First-principles data

Compound, Method, Calculated least direct gap [eV]
scheelite-type lead molybdenum oxide, DFT-HSE06, 3.88